DFT results

crystal; symmetry; method; result
In8Ni7Nd4; Cmmm; DFT-r2SCAN; "electron occupation of the 5d subshell per neodymium atom 2.3; E_F-referenced center of mass of the occupied Nd 5d partial DOS -2.31 eV; electron occupation of the 3d subshell per nickel atom 8.9; E_F-referenced center of mass of the occupied Ni 3d partial DOS -1.74 eV; electron occupation of the 5s subshell per indium atom 1.1; E_F-referenced center of mass of the occupied In 5s partial DOS -5.96 eV"
Cs2TlMoCl6; Fm-3m; r2SCAN+U+rVV10; "maximum molybdenum nuclear quadrupole resonance (NQR) frequency 0.003 MHz; principal EFG component V_zz at the Cl site 11.0 ×10²¹ V/m²; quadrupole asymmetry parameter for chlorine 0.00; magnitude of the Cl quadrupole coupling constant 21.6 MHz; maximum chlorine nuclear quadrupole resonance (NQR) frequency 10.8 MHz"
SnAlSrH; P3m1; DFT-r2SCAN; "B/G ratio 1.30; longitudinal wave speed c_L 4.56 km/s; transverse sound velocity 2.81 km/s; Debye velocity 3.10 km/s; Debye temperature 327 K; minimum phonon thermal conductivity 0.71 W m-1 K-1"
ScAgP2Se6; P-31c; r2SCAN+rVV10; Se 4p-band center vs. VBM (occupied states) -2.65 eV